At the r²SCAN+D3(BJ) level, a neutral Pt vacancy (V_Pt) (next to 6 Se) in Nb₂Pt₃S₈Se₂ [P3̄m1] (45-atom host supercell, chemical potentials taken from the elemental phases) shows a defect formation energy of 3.03 eV.

According to DFT (r2SCAN), a neutral Ga vacancy (V_Ga) (next to 8 Ga and 4 Hf) in Hf₂MoGa₅ [I4/mmm] (32-atom host supercell, chemical potentials taken from the elemental phases) has a defect formation energy of 0.24 eV.

According to DFT-PBEsol, a neutral Cl interstitial in CsFeCl4 [Pnma] (24-atom cell, from the pure elements) has a defect formation energy of 0.07 eV.

At the DFT (r2SCAN) level, neutral Ga on the Zn site (Ga_Zn) (4-fold site) in Ca₂Zn₃Ga₄Si [P4̄m2] (30-atom host supercell, chemical potentials taken from the elemental phases) shows a defect formation energy of 0.12 eV.

According to DFT (r2SCAN), a neutral Cu-on-Fe antisite in TiFeCuAl [F-43m] (32-atom cell, from the pure elements) has a defect formation energy of -0.67 eV.

According to hybrid DFT (HSE06), a neutral Mo vacancy (next to 6 Se) in TaMo3Se7Te [Cm] (24-atom cell, from the pure elements) (remark: doubtful: it includes the strain energy of another functional's geometry) has a defect formation energy of 4.43 eV.

At the DFT (r2SCAN) level, a neutral B interstitial defect (Bᵢ) in LaRhGa₅ [P4/mmm] (28-atom host supercell, chemical potentials taken from the elemental phases) shows a defect formation energy of 0.66 eV.

At the DFT (r2SCAN) level, neutral Sc on the Mg site (Sc_Mg) in MgScPd₆ [P4/mmm] (32-atom host supercell, chemical potentials taken from the elemental phases) shows a defect formation energy of -1.70 eV.

According to r²SCAN-L, a neutral Au vacancy (V_Au) in Mg₄Rh₂AuCu [R3̄m] (32-atom host supercell, chemical potentials taken from the elemental phases) (remark: doubtful: it includes the strain energy of another functional's geometry) has a defect formation energy of 1.26 eV.

At the PET-OMat-S (machine-learned potential) level, neutral Fe on the Eu site (Fe_Eu) in EuFe₂P₂ [I4/mmm] (25-atom host supercell, chemical potentials taken from the elemental phases) shows a defect formation energy of 3.96 eV.

According to DFT (r2SCAN), neutral As on the Ga site (As_Ga) (site 5 of 5) in Ga₅AlN₅As [Cm] (36-atom host supercell, chemical potentials taken from the elemental phases) has a defect formation energy of 2.89 eV.

At the DFT-PBEsol level, a neutral O vacancy (next to 2 Ge) in Sr2CoGe2O7 [P-421m] (48-atom cell, from the pure elements) shows a defect formation energy of 3.43 eV.

According to DFT-PBEsol, a neutral As vacancy (V_As) (site 2 of 4) in CoPdAs₆ [C2/m] (32-atom host supercell, chemical potentials taken from the elemental phases) has a defect formation energy of 1.97 eV.

At the hybrid DFT (HSE06) level, a neutral Ga vacancy (V_Ga) (site 1 of 2) in In₄Ga₃AlP₈ [Cm] (32-atom host supercell, chemical potentials taken from the elemental phases) (remark: doubtful: it includes the strain energy of another functional's geometry) shows a defect formation energy of 5.06 eV.

According to PET-OMat-S (machine-learned potential), a neutral Ni vacancy (9-fold site) in Hf3Ni4Si2 [P31m] (27-atom cell, from the pure elements) has a defect formation energy of 0.97 eV.

At the r²SCAN+D3(BJ)-ATM+SOC level, a neutral Ga vacancy (V_Ga) (next to 4 Sb) in InGa₃N₂Sb₂ [R3m] (32-atom host supercell, chemical potentials taken from the elemental phases) (remark: doubtful: it includes the strain energy of another functional's geometry) shows a defect formation energy of -0.32 eV.

According to DFT (LDA), a neutral O vacancy (V_O) (site 1 of 4) in Mg₇CuO₈ [P4/mmm] (64-atom host supercell, chemical potentials taken from the elemental phases) (remark: doubtful: it includes the strain energy of another functional's geometry) has a defect formation energy of 6.15 eV.

At the r²SCAN+SOC level, a neutral Y vacancy (V_Y) (next to 3 Sc and 9 Y) in Y₃Sc₂ [R3̄m] (Y-rich environment, 35 atoms per supercell) (remark: doubtful: it includes the strain energy of another functional's geometry) shows a defect formation energy of 1.79 eV.

At the OFR2 level, the neutral Sc self-interstitial (Scᵢ) in MgSc₂HfO₆ [R3] (40-atom host supercell, chemical potentials taken from the elemental phases) (remark: doubtful: it includes the strain energy of another functional's geometry) shows a defect formation energy of 3.09 eV.

According to r²SCAN+SOC, neutral Pt on the Al site (Pt_Al) in Zr₃PtCu₂Al₃ [P31m] (27-atom host supercell, chemical potentials taken from the elemental phases) has a defect formation energy of 0.11 eV.

According to r²SCAN+D3(BJ)-ATM, a neutral In interstitial in InAl7N8 [Cm] (32-atom cell, from the pure elements) has a defect formation energy of 11.89 eV.

At the DFT (r2SCAN) level, a neutral Ir-on-Rh antisite in Pu2Ir3Rh3B4 [P6/mmm] (24-atom cell, from the pure elements) (remark: doubtful: it includes the strain energy of another functional's geometry) shows a defect formation energy of 0.01 eV.

At the SevenNet-0 (machine-learned potential) level, a neutral Al vacancy (V_Al) (site 4 of 4) in Sc₃HfAl₈ [Cm] (36-atom host supercell, chemical potentials taken from the elemental phases) shows a defect formation energy of 1.12 eV.

According to MACE-MPA-0 (machine-learned potential), a neutral O vacancy (V_O) (site 2 of 3) in RbSO₂H [C2/m] (40-atom host supercell, chemical potentials taken from the elemental phases) has a defect formation energy of 3.00 eV.